r2SCAN+U predicts that orthorhombic YFeO3 (space group Pnma) has a mass per unit volume of 5.67 g/cc and a ΔE vs. competing phases of -12 meV atom⁻¹. As measured, it has a density of 5.667 g/cm³ (perovskite, from unit-cell volume).
a learned potential, harmonic, on a structure that the potential relaxed and DFT didn't predicts that KBa6In2O6 (space group I4/mmm) has a wavenumber of the lowest-lying q = 0 optical phonon computed with an ML potential (negative for an unstable mode) of 28 cm^-1, a MLIP highest zone-center phonon frequency without the non-analytical correction of 399 cm^-1, a minimum phonon frequency over cell-doubling q-points with a machine-learned interatomic potential (negative values denote imaginary frequencies) of -26 cm^-1, a MLIP minimum phonon frequency ω_min (negative if imaginary, otherwise 0) of -26 cm^-1 and an upper limit of the phonon spectrum predicted by an ML potential of 401 cm^-1.
DFT (r2SCAN) predicts that the (2-1-11) facet of distrontium iridium tetroxide (Sr2IrO4) (space group P-62m) has a surface energy γ of 1.06 J/m^2.
r2SCAN's bands fitted to HSE06's (with spin-orbit coupling) predicts that BiCuTe2 (space group P3m1) (temperature: 300, bands: hse06, carriers: holes, doping: 19) has a band gap used in the calculation (HSE06 with spin-orbit coupling) of 0.09 eV.
G₀W₀@HSE06 with spin-orbit coupling gives tungstic oxide (WO3) (space group R-3c) (start: HSE06) a calculated band-gap energy of 2.08 eV. Experiment gives WO3 (P21/c) a band gap of 2.7 eV (indirect).
DFT (r2SCAN) predicts that lead(II) tellurate (PbTeO4) (space group P21/c) has an average volume per atom of 14.5 A^3/atom.
DFT (r2SCAN) gives Cr2O3F (space group Pmn21) an average volume per atom of 9.9 A^3/atom.
DFT (PBEsol) predicts that YSc2Zr (space group R-3m) has an enthalpy of formation of 0.06 eV per atom.
r2SCAN+rVV10 predicts that MgZnAs2 (space group Pca21) has a bulk modulus B of 62 GPa.
rev-vdW-DF2 predicts that SiP2S (space group Pmmn) has a magnetic moment per atom of 0.00 μB/atom.
HSE06 with independent particles predicts that Ba2Sr2AsPH2 (space group P21) (wavelength: 1550) has an absorption coefficient α at λ = 1550 nm from the HSE06 band structure of 0 per μm and an ion-clamped IPA dielectric constant computed on HSE06 bands of 6.13.
DFT (r2SCAN) predicts that Be2PO3N (space group P21/m) has a mass per unit volume of 3.00 g/cc, a ΔE vs. competing phases of 61 meV atom⁻¹ and an atomisation energy per atom of 5.73 eV per atom.
r2SCAN+rVV10 gives K3Bi2InS6 (space group R-3m) an average volume per atom of 25.8 A^3/atom.
Kwant, on bands from HSE06 with spin-orbit coupling gives ZnAlSbSe (space group Pmn21) (donors: 5, acceptors: 5, bias: 0.3) a tunnelling current at a reverse bias of 0.3 V of 3.9 log₁₀ of A/cm², a zero-bias specific tunnel resistance of -3.5 log₁₀ of Ω cm² and a peak forward tunneling current density of 1.8 log₁₀ of A/cm².
r2SCAN+rVV10 predicts that Cd2AuGaTe4 (space group I-42m) has a magnetic moment per atom of 0.00 μB/atom.
r2SCANh predicts that ScNb3O6 (space group P6322) has a static relative permittivity of 14.3.
DFT (r2SCAN) gives zinc cobaltite (ZnCo2O4) (space group Fd-3m) (temperature: 300, grain: 1000) a maximum directional lattice thermal conductivity at 300 K from the Boltzmann transport equation with r2SCAN of 57.82 W/m-K, a mean κ_lat at 300 K with no phonon–isotope scattering (r2SCAN phonon BTE) of 60.12 W/m-K, a relative weight of four-phonon processes in the scattering of heat-conducting phonons at 300 K (r2SCAN Boltzmann transport) of 4.0 %, a mean free path above which phonons carry half of the heat at 300 K (Boltzmann transport, r²SCAN) of 217.7 nm, a r2SCAN-BTE κl ∥ a at 300 K of 57.82 W/m-K and a κL along b at 300 K (r2SCAN, phonon BTE) of 57.82 W/m-K.
DFT (r2SCAN) gives YI2 (space group R3m) an average volume per atom of 37.8 A^3/atom.
r2SCAN+U with the gap of HSE06, with independent particles gives ilmenite-type CuVO3 (space group R-3) a film extinction coefficient at 248 nm of 1.39 and a thin-film refractive index (n) at λ = 248 nm of 2.63.
r2SCAN+rVV10 predicts that the (017) facet of EuBe8As2P4 (space group Immm) has a surface energy γ of 0.71 J/m^2.
DFT (r2SCAN) gives Sc2AsSe (space group P63/mmc) (spin-orbit: if heavy) a r2SCAN square-wire resistivity ρ (w = 8 nm, T = 300 K, any SOC correction included) of 31.9 μΩ-cm.
DFT (r2SCAN) predicts that Sc2ZnC (space group P4/nmm) has an average volume per atom of 15.9 A^3/atom.
DFT (r2SCAN) gives AlSi31C28N4 (space group P-43m) an average volume per atom of 10.2 A^3/atom.
DFT (r2SCAN) gives indium orthovanadate-I a mass per unit volume of 4.60 g/cc, a ΔE vs. competing phases of 24 meV atom⁻¹ and an atomisation energy per atom of 5.33 eV per atom. As measured, InVO4 (phase not stated) has a density of 4.61 g/cm³ (crystalline phase).